Simulation summary

Be3CdS4 (P-43m), on the lattice of Be3ZnS4 by PET-OMat-S (machine-learned potential) → bulk modulus B 109 GPa
Cd2Hg2SSe3 (P3m1) by Stillinger-Weber (force field) → bulk modulus B 55 GPa